DFT results

We ran HSE06 on the vacancy-Sr pair (V_O–Sr_Hf) in ordered Hf₀.₅Zr₀.₅O₂ (space group No. 7) (polar orthorhombic phase, Hf and Zr in alternate (001) planes, charge -1, spin 1/2, on the O site with 2 Hf and 1 Zr at a mean 2.11 Å, about C1 symmetry, nucleus: O with 2 Hf at 2.12 to 2.24 Å and 2 Zr at 2.15 to 2.21 Å, 2.21 Å from the atom with the most spin) and found that its ¹⁷O isotropic hyperfine coupling constant is -11.9 MHz, its ¹⁷O dipolar hyperfine coupling T (A∥ = a_iso + 2T) is -1.51 MHz, its ¹⁷O quadrupole coupling constant is -1.21 MHz, its EFG asymmetry parameter η is 0.26, its Voronoi spin population of the atom is 0.012 electrons and its s contribution to the site's PAW-sphere spin magnetisation is 0.001 electrons.
We ran LAK on r²SCAN geometries on InP (F-43m) with Cl replacing 3.12% of the P atoms (6.1×10²⁰ cm⁻³) (periodic array of neutral dopants, at the undoped r2SCAN+rVV10 lattice, site symmetry m, no spin-orbit coupling) (remark: not checked against measurements; the host is distorted throughout the cell; other states lie between the host-like edges) and found that its calculated ΔEg on doping (host-like band edges) is 0.077 eV.